Formula & Symmetry & Case & Method & Remark & Average nearest-neighbor outward relaxation at the defect site [Å] & Greatest distance moved by any host atom [Å] \\
\hline
MgYSn2 & I-42m, #121 & neutral yttrium-on-magnesium antisite, simulation box of 32 atoms & DFT (r2SCAN) & - & 0.094 & 0.149 \\
Ga8Se3S5 & P1 & neutral Se vacancy (site 1 of 3), 32-atom cell & r²SCAN+D3(BJ) & - & -0.201 & 0.228 \\
Nb6FeAs2 & P31m, #157 & neutral vacancy on the niobium sublattice (12-fold site), simulation box of 27 atoms & DFT (r2SCAN) & - & -0.027 & 0.122 \\
Mg2Sn2GeO8 & C2/m, #12 & neutral vacancy on the oxygen sublattice (next to 3 Mg and 1 Sn), simulation box of 26 atoms & hybrid DFT (HSE06) & - & 0.012 & 0.374 \\
TiTa4NbC6 & P3m1, #156 & neutral vacancy on the carbon sublattice (site 1 of 6), simulation box of 48 atoms & DFT (r2SCAN) & - & 0.075 & 0.088 \\
SrY3In4 & P4/mmm, #123 & neutral strontium-on-yttrium antisite (site 3 of 3), simulation box of 32 atoms & DFT (r2SCAN) & - & 0.075 & 0.075 \\
Sr3Ca4Zn & P4/mmm, #123 & neutral calcium-on-strontium antisite (site 2 of 2), simulation box of 32 atoms & DFT (r2SCAN) & - & -0.037 & 0.066 \\
Ta2CrMn8Al & P3m1, #156 & neutral vacancy on the manganese sublattice (next to 6 Mn), simulation box of 36 atoms & DFT (r2SCAN) & doubtful & -0.171 & 0.203 \\
VCo6Ge & P4/mmm, #123 & neutral vacancy on the vanadium sublattice, simulation box of 32 atoms & DFT (r2SCAN) & doubtful & -0.048 & 0.066 \\
SrCu3O4 & P4/mmm, #123 & neutral vacancy on the oxygen sublattice, simulation box of 32 atoms & DFT (PBEsol) & - & -0.071 & 0.145 \\
Mg3ScZr2 & C2/m, #12 & neutral vacancy on the magnesium sublattice (next to 8 Mg, 2 Sc and 2 Zr), simulation box of 36 atoms & DFT (r2SCAN) & - & 0.002 & 0.061 \\
Rb4AuICl2 & P2/m, #10 & neutral vacancy on the iodine sublattice, simulation box of 32 atoms & DFT (r2SCAN) & - & -0.071 & 0.079 \\
K2N2O5 & P1, #1 & neutral vacancy on the potassium sublattice (6-fold site), simulation box of 54 atoms & DFT (r2SCAN) & - & 0.245 & 0.747 \\
MgLa5Sc2 & I4mm, #107 & neutral scandium-on-magnesium antisite, simulation box of 32 atoms & DFT (PBEsol) & - & -0.015 & 0.037 \\
Ir2B3 & P6_3/mmc, #194 & neutral vacancy on the boron sublattice (6-fold site), simulation box of 70 atoms & DFT (r2SCAN) & - & 0.000 & 0.037 \\
Sc6PtSn2 & P31m, #157 & neutral vacancy on the scandium sublattice (13-fold site), simulation box of 27 atoms & DFT (r2SCAN) & - & -0.047 & 0.415 \\
Ti2GeN & R-3m & neutral Ge vacancy, 28-atom cell & DFT (r2SCAN) & - & -0.057 & 0.111 \\
Ta2VC2Si & I4mm, #107 & neutral silicon-on-tantalum antisite (5-fold site), simulation box of 30 atoms & DFT (r2SCAN) & - & -0.110 & 0.171 \\
YTaGe & I4/mmm, #139 & neutral vacancy on the tantalum sublattice, simulation box of 30 atoms & DFT (r2SCAN) & - & -0.012 & 0.147 \\
BaSnF6 & Fm-3m & neutral Ba vacancy, 32-atom cell & DFT (r2SCAN) & - & 0.007 & 0.007 \\
Ca2Ni4InSi3 & P-4m2 & neutral Si-on-Ni antisite (site 3 of 3), 30-atom cell & DFT (r2SCAN) & - & 0.087 & 0.184 \\
SnBr2 & P63/m & neutral Sn-on-Br antisite (2-fold site), 36-atom cell & r²SCAN+rVV10 & - & 0.058 & 0.523 \\
HfTaNbC3 & P4mm, #99 & neutral vacancy on the carbon sublattice (next to 1 Hf, 4 Nb and 1 Ta), simulation box of 48 atoms & DFT (r2SCAN) & - & 0.094 & 0.104 \\
NpAl3 & Pm-3m, #221 & neutral vacancy on the aluminum sublattice, simulation box of 32 atoms & DFT (PBEsol) & not the ground state & 0.000 & 0.113 \\
CaAg2AlS4 & I-42m, #121 & neutral vacancy on the aluminum sublattice, simulation box of 32 atoms & DFT (r2SCAN) & - & 0.097 & 0.188 \\
Nb3Ru4Al & P4/mmm, #123 & neutral niobium-on-aluminum antisite, simulation box of 32 atoms & DFT (r2SCAN) & - & 0.016 & 0.088 \\
ordered InAs0.4Sb0.6 & C2/m, #12 & neutral vacancy on the antimony sublattice (site 1 of 2), simulation box of 30 atoms & DFT (PBEsol) & - & 0.096 & 0.108 \\
Y2Pt4InGa3 & P-4m2, #115 & neutral indium-on-platinum antisite (site 2 of 3), simulation box of 30 atoms & DFT (r2SCAN) & - & 0.135 & 0.139 \\
La2Zn4SnGe3 & P-4m2, #115 & neutral vacancy on the lanthanum sublattice, simulation box of 30 atoms & DFT (r2SCAN) & - & -0.044 & 0.182 \\
MnPd12Au3 & P4/mmm, #123 & neutral vacancy on the palladium sublattice (site 2 of 5), simulation box of 32 atoms & DFT (r2SCAN) & - & -0.027 & 0.043 \\
Sr3Pd4Bi2Sb2 & P-3m1, #164 & neutral vacancy on the palladium sublattice (8-fold site), simulation box of 44 atoms & DFT (PBEsol) & - & 0.000 & 0.704 \\
BaAu2SiSe4 & I222 & neutral Se vacancy, 32-atom cell & DFT (r2SCAN) & - & -1.094 & 1.888 \\